Computed values

Rh-Pt-Cu compound RhPtCu<sub>2</sub> [No. 123]
functional: PBEsol
density ρ: 13.70 g cm⁻³
nearest-neighbor distance averaged over all atoms: 2.551 Å
lattice constant a: 3.002 Å
unit cell dimension c: 5.717 Å
Cu-site bond length averaged over the 14 nearest neighbours: 2.728 Å

ordered Ga<sub>0.5</sub>Al<sub>0.5</sub>P [No. 115], (110)-plane biaxial strain: +1.2%
functional: optB88-vdW
volume: 22 Å³ per atom